First-principles data

1. orthorhombic MgS2 in Pnnm: SCAN0 computed minimum vertical band gap 4.062 eV
2. Fr2LiTl3Cl6 in Amm2: HSE06 hybrid DFT computed minimum vertical band gap 3.867 eV